Computed values

TaWS$_{4}$ (space group Cm), two-dimensional crystal, 1 layer by vdW-DF-cx (remark: doubtful: it includes the strain energy of another functional's geometry) -> ΔH$_{f}$ -1.03 eV per atom
TaW$_{2}$MoS$_{8}$ (space group Pmm2) by PBE+D3(BJ) -> ΔH$_{f}$ -1.02 eV per atom
ordered W$_{0.5}$Mo$_{0.5}$Te$_{2}$ (space group Cm), two-dimensional crystal, 1 layer by PET-MAD-S 1.6 (machine-learned potential) (remark: doubtful: it includes the strain energy of another functional's geometry) -> ΔH$_{f}$ -0.18 eV per atom
SnPtS$_{2}$Se$_{2}$ (space group P2/m) by r2SCAN+rVV10 -> ΔH$_{f}$ -0.53 eV per atom
HfSi2N4 (space group P21/m) by PET-OMat-S (machine-learned potential) -> ΔH$_{f}$ -1.20 eV per atom
AlGa3O6 (space group Cm) by DFT (PBE) (remark: doubtful: it includes the strain energy of another functional's geometry) -> ΔH$_{f}$ -2.04 eV per atom
GeSiN$_{2}$O (space group P2$_{1}$) by DFT (PBEsol) -> ΔH$_{f}$ -1.22 eV per atom
ordered AlP$_{0.5}$As$_{0.5}$ (space group Pmn2$_{1}$) by DFT (PBEsol) -> ΔH$_{f}$ -0.50 eV per atom
MgGe$_{2}$O$_{5}$ (space group P$\bar{1}$) by MACE-MPA-0 (machine-learned potential) -> ΔH$_{f}$ -2.08 eV per atom
ordered W$_{0.25}$Mo$_{0.75}$S$_{2}$ (space group P$\bar{6}$m2) by DFT (PBEsol) (remark: doubtful: it includes the strain energy of another functional's geometry) -> ΔH$_{f}$ -0.97 eV per atom
thortveitite-type indium disilicate by DFT (PBE) (remark: doubtful: it includes the strain energy of another functional's geometry) -> ΔH$_{f}$ -2.23 eV per atom
In4Ga2P3Sb2As (space group Cm) by PBE+rVV10L (remark: doubtful: it includes the strain energy of another functional's geometry) -> ΔH$_{f}$ -0.15 eV per atom
Cr$_{2}$FeCoO$_{6}$ (space group R3) by DFT (PBEsol) -> ΔH$_{f}$ -1.52 eV per atom
MgZr$_{2}$O$_{5}$ (space group Cmcm) by PW91 (remark: doubtful: it includes the strain energy of another functional's geometry) -> ΔH$_{f}$ -3.35 eV per atom
SnSi$_{3}$Ge$_{2}$C$_{2}$ (space group Cm) by PET-MAD-S 1.6 (machine-learned potential) -> ΔH$_{f}$ 0.44 eV per atom
hexagonal WO3 (space group P6/mmm) by DFT (r2SCAN) -> ΔH$_{f}$ -2.27 eV per atom [experimental value: WO3 (P21/c): formation enthalpy -201.45 kcal/mol (298 K, yellow form)]
pyrite palladium diselenide by optB88-vdW (remark: doubtful: it includes the strain energy of another functional's geometry) -> ΔH$_{f}$ -0.20 eV per atom
Co$_{3}$Ni$_{4}$Cu$_{3}$ (space group P3m1) by DFT (r2SCAN) (remark: doubtful: it includes the strain energy of another functional's geometry) -> ΔH$_{f}$ 0.03 eV per atom
Sc$_{2}$Ge$_{2}$SeS$_{4}$ (space group P3m1) by DFT-LDA -> ΔH$_{f}$ -1.21 eV per atom
Zr2Rh2BiSb (space group R3m) by DFT (PBE) -> ΔH$_{f}$ -0.85 eV per atom
Li$_{2}$SbNbO$_{6}$ (space group R$\bar{3}$) by DFT (PBEsol) -> ΔH$_{f}$ -2.17 eV per atom
hexagonal KSn2AsBr2 (space group P-6m2, No. 187) by PET-OMAD-S (machine-learned potential) -> ΔH$_{f}$ -0.77 eV per atom
LuVS$_{6}$ (space group Pm) by vdW-DF-C09 -> ΔH$_{f}$ -1.12 eV per atom
beta-TaNO (space group P21/c) by DFT-LDA -> ΔH$_{f}$ -2.34 eV per atom
chalcopyrite AgInSe2 (space group I-42d) by PW91 -> ΔH$_{f}$ -0.43 eV per atom [experimental value: formation enthalpy -241.8 kJ/mol, or -0.6265 eV/atom]
ordered W$_{0.5}$Mo$_{0.5}$Se$_{2}$ (space group Pmmn), two-dimensional crystal, 1 layer by MACE-MPA-0+D3(BJ) (machine-learned potential) -> ΔH$_{f}$ -0.56 eV per atom
HfSnO$_{4}$ (space group Pmmm) by SevenNet-0 (machine-learned potential) -> ΔH$_{f}$ -2.64 eV per atom
In$_{2}$Al$_{8}$P$_{5}$Sb$_{2}$As$_{3}$ (space group Cm) by revPBE (remark: doubtful: it includes the strain energy of another functional's geometry) -> ΔH$_{f}$ -0.40 eV per atom
Ga$_{3}$PAsSb (space group P3m1) by DFT (PBEsol) -> ΔH$_{f}$ -0.23 eV per atom
KNa3Au8 (space group P3m1) by PBE+D3 (remark: doubtful: it includes the strain energy of another functional's geometry) -> ΔH$_{f}$ -0.18 eV per atom
Ta2NbMo4 (space group Fmm2) by optB88-vdW (remark: doubtful: it includes the strain energy of another functional's geometry) -> ΔH$_{f}$ -0.07 eV per atom
HfSi3O8 (space group Immm) by MACE-MPA-0 (machine-learned potential) -> ΔH$_{f}$ -2.88 eV per atom